Calculated properties

AM05 predicts that Pd10Au2In3Bi [Pmmm] has a DOS near EF (about ±0.4 eV) of 0.338 states/eV per atom.
MS0 predicts that Ba2Hf13O22 [Cmce] has a DOS near EF (about ±0.4 eV) of 0.273 states/eV per atom.
BLYP gives YInIr2O7 [Imma] a DOS near EF (about ±0.4 eV) of 0.460 states/eV per atom.
optB88-vdW predicts that GeSn3S7Te [P3m1] (on the lattice of HfSn3S7Te) has a DOS near EF (about ±0.4 eV) of 0.178 states/eV per atom.
PBEsol+SOC gives HfZr2NbS8 [C222] a DOS near EF (about ±0.4 eV) of 0.373 states/eV per atom.
r2SCAN predicts that Cr4Fe2AlGa [Pmmn] (-2% biaxial strain in the (010) plane) has a DOS near EF (about ±0.4 eV) of 0.701 states/eV per atom and an average in-plane stress (σxx + σyy)/2 (tensile > 0) of -10.84 GPa.
LDA predicts that iron distannide [Fddd] (no spin) has a DOS near EF (about ±0.4 eV) of 1.033 states/eV per atom.
LDA predicts that Ti8Al4CN3 [P-3m1] has a DOS near EF (about ±0.4 eV) of 0.440 states/eV per atom.
HSE06 gives SrFeCr2O8 [P-3m1] (remark: doubtful: the cells may be in different spin or electronic states, so their differences needn't come from the stated change) a DOS near EF (about ±0.4 eV) of 0.188 states/eV per atom and a max. atomic spin moment ms of 4.011 μB.
PBEsol gives Y2C3 [I-43d] (+2.4% uniaxial strain along [001]) a DOS near EF (about ±0.4 eV) of 0.359 states/eV per atom, a ΔE vs. the undeformed cell of 4.982 meV/atom and a uniaxial stress (tension positive) of 5.480 GPa.
WC gives InGeTe2 [Imma] a DOS near EF (about ±0.4 eV) of 0.369 states/eV per atom.
r2SCAN predicts that Ni8AgIn3 [P-6m2] (remark: doubtful: the average over energy may be far from the value at the Fermi level itself, and can even change the other way) has a DOS near EF (about ±0.4 eV) of 0.954 states/eV per atom.
LDA predicts that Mn3Se4 [Fd-3m] (on the lattice of Ni3Se4) has a DOS near EF (about ±0.4 eV) of 0.919 states/eV per atom, a spin polarization near EF of -52.68 % and a max. atomic spin moment ms of 3.482 μB.
PBEsol predicts that ScBi3Ru2O9 [C2/m] (at 15 GPa) has a DOS near EF (about ±0.4 eV) of 0.482 states/eV per atom, a spin polarization near EF of -13.10 % and a max. atomic spin moment ms of 0.349 μB.
r2SCAN gives BaLi2GeS4 [P-421m] a DOS near EF (about ±0.4 eV) of 0.311 states/eV per atom and a total energy with respect to the I-42m-ordered phase of 419.4 meV/atom.
PBEsol predicts that Ga4N2PAs [P3m1] (P3m1 order with 20% unlike pairs) has a DOS near EF (about ±0.4 eV) of 0.079 states/eV per atom and an energy difference ΔE with respect to the P3m1 arrangement having 40% dissimilar-atom pairs of -18.47 meV/atom.
PBEsol predicts that Li3NpS4 [Fmmm] has a DOS near EF (about ±0.4 eV) of 0.574 states/eV per atom, a spin polarization near EF of 99.75 % and a max. atomic spin moment ms of 2.184 μB.
r2SCAN predicts that HfScIr2 [P42/mmc] (+3.6% uniaxial strain along [100], other dimensions held) (remark: doubtful: the cells may differ in a second way, such as a distortion that only some of them made, so their differences needn't come from the stated change) has a DOS near EF (about ±0.4 eV) of 0.653 states/eV per atom.
PBEsol predicts that MgLaIrGe2 [F222] (I-4m2 order) has a DOS near EF (about ±0.4 eV) of 0.492 states/eV per atom.
AM05 predicts that Cs2CrClBr5 [I4mm] (spins ferromagnetic) has a DOS near EF (about ±0.4 eV) of 0.900 states/eV per atom, a spin polarization near EF of 49.44 % and a max. atomic spin moment ms of 2.248 μB.
r2SCAN gives Mo6Co7 [R-3m] (+0.8% uniaxial strain along [0001]) a DOS near EF (about ±0.4 eV) of 1.091 states/eV per atom, a spin polarization near EF of -21.82 %, a max. atomic spin moment ms of 1.835 μB, a ΔE vs. the undeformed cell of 0.718 meV/atom and a uniaxial stress (tension positive) of 2.388 GPa.
r2SCAN gives MgY2Zn2Cd2 [P1] a DOS near EF (about ±0.4 eV) of 0.551 states/eV per atom and a total energy with respect to the C2/m-ordered phase of 10.16 meV/atom.
r2SCAN gives MnCu2Sn [I4/mmm] (remark: not the ground state) a DOS near EF (about ±0.4 eV) of 0.372 states/eV per atom and a max. atomic spin moment ms of 3.685 μB. In the lab, MnCu2Sn (Heusler, Fm-3m) shows an ordered moment of 4.1 μB (for Mn).
OFR2 gives RhSn2 [Cmce] (+2% uniaxial strain along [100]) (remark: doubtful: the average over energy may be far from the value at the Fermi level itself, and can even change the other way) a DOS near EF (about ±0.4 eV) of 0.379 states/eV per atom.